Ruddlesden–Popper Sr$_4$Cr$_3$O$_{10}$ by DFT-r2SCAN -> largest atomic magnetic moment 1.71 μ_B, saturation magnetisation μ_0M_s 0.00 T, magnitude of the spin polarisation of the Fermi-level density of states 0.00 %
RuVTe$_3$ (P2$_1$/m, no. 11) by r2SCAN+rVV10 -> largest atomic magnetic moment 1.33 μ_B, saturation magnetisation μ_0M_s 0.00 T, magnitude of the spin polarisation of the Fermi-level density of states 0.00 %, E(lowest non-FM order) − E(FM) -7 meV per magnetic atom